| Compound | Symmetry | Functional | Modulus of rigidity (Hill average) [GPa] | E_Hill [GPa] | C11 [GPa] | C12 [GPa] | C13 [GPa] | C33 [GPa] |
|---|---|---|---|---|---|---|---|---|
| HfTi2Mg | P4/mmm | PET-MAD-S 1.6 (machine-learned potential) | 28.50 | 76.86 | 93.35 | 80.20 | 75.19 | 116.7 |